Compound & Symmetry & Case & Theory & DOS within ~0.4 eV of EF [states/eV per atom] \\
\hline
tetragonal ZrAuAl2 & P4/mmm, #123 & neutral Al-site vacancy (VAl), periodic cell with 32 atoms & PBEsol & 0.450 \\